Calculations on an In atom (bonded to 5 O; 3.77 Å from the defect) at an O vacancy (charge +2; the missing O was bonded to 1 Ga and 2 Zn; nearest metals Zn at 1.9 Å, Zn at 2.1 Å, Ga at 2.6 Å, Ga at 3.1 Å and Zn at 3.2 Å) in a-In–Ga–Zn–O with cation ratio In:Ga:Zn = 1:1:2 with r²SCAN (remark: not checked against measurements; a learned potential made the glass; without the cell's charged background, about 0.2 eV higher per unit of positive charge; with the core hole its sign may differ) yield an initial-state chemical shift of the In 1s binding energy from its mean in the defect-free film of 0.36 eV and an initial-state In 1s core-level shift (CLS) from the same atom's binding energy in the pristine structure of 0.40 eV.
With ωB97M-V//ωB97X-D3(BJ), we obtain for the gas-phase electron-impact dissociative ionization e + GaOBr → GaO⁺ + Br + 2e (remark: not checked against measurements; unsure, as CCSD(T) disagrees) a thermodynamic threshold (T = 0 K) of 12.80 eV.
With ωB97M-V/C-PCM//B3LYP-D4 with no outer waters and a literature proton hydration energy, we obtain for the aqueous equilibrium [TiOCl2(OH)2]²⁻ + Cl⁻ + H⁺ ⇌ [TiOCl3(OH)]²⁻ + H2O (remark: not checked against measurements, and ωB97M-V/SMD's mean absolute error on binding constants is 8.1 log units) a decimal logarithm of the equilibrium constant K at 25 °C of 6.8.
With r2SCAN on r2SCAN+rVV10 geometries, we obtain for a surface W atom (bonded to 10 W, and to O and C of the adsorbate; 0.1 Å above the adsorbate-free surface's top heavy atom; one of 3 alike) beside reacted tricarbonyl(1,3-cyclohexadiene)ruthenium (split into C8H8O2Ru (on W) and CO (on W)) on bare W(110) (coverage 0.88 per nm²) (remark: other products may be lower) a ground-state Bader charge of W of 0.41 e, a Bader charge of W with the core hole (hole charge included) of -0.15 e and a highest minus lowest initial-state W 4f7/2 core-level shift (CLS) among like atoms of 0.30 eV.
With B3LYP-D4/C-PCM, we obtain for the fourth transition state in the aqueous cleavage of the Si-O bond of Si(OSiH3)F2-OSiH3 (a cluster model of SiO2) by acid hydrolysis with H3O⁺ (3 further explicit waters, etchant at 1 mol/L, associative path; at this point: Si-O breaks) a length of the Si–O bond to the leaving group of 2.258 Å and an imaginary frequency (absolute value) of 152 cm-1.
With r2SCAN-D4/SMD//B3LYP-D4, we obtain for the aqueous-phase H3O⁺-promoted hydrolysis of the Si–N linkage in a Si(NHSiH3)(OSiH3)(OH)-NHSiH3 cluster representing silicon oxynitride (associative alternative to the lowest reaction path identified, at 1 M etchant with 3 more explicit waters) (remark: this method missed its lab check; ωB97M-V's Si-N barriers are far below those from measured etch rates) a largest free energy barrier at 25 °C measured from the reactants or any preceding minimum of 50.6 kJ mol⁻¹.
With r2SCAN+rVV10 with HSE06 band edges + a hydrogenic model with r2SCAN's band mass, we obtain for Ru replacing Sb in rhombohedral Sb2Te3 (R-3m) (dopant-favourable growth limit, (Δμ_Ru, Δμ_Sb) = (-0.92, -0.09) eV with respect to the elements) (remark: an unsure finite-size correction; not checked against measurements) a formation energy E_f of the defect with charge 0 for a Fermi level at the top of the valence band of 1.41 eV.
With r²SCAN, we obtain for W at the Σ7 (21-30)[0001] symmetric tilt grain boundary in hcp Ru (substituting for Ru 1.1 Å from the boundary plane, one solute atom per 0.61 nm²) (remark: this method missed its lab check) a segregation energy relative to a substitutional site in bulk Ru (negative = favorable segregation) of -0.18 eV.